At the r2SCAN+rVV10 level, GaN(10-10) terminated by one NH2 per top Ga and one H per top N, after NH2→F substitution of 4.1 per nm² (periodic surface cell, 0.99 nm² in area) (remark: from a provisional projection) shows a mean F-Ga ICOHP (added F bonded to 1 Ga) of -6.81 eV and a mean F-Ga bond order ICOBI (added F bonded to 1 Ga) of 0.62.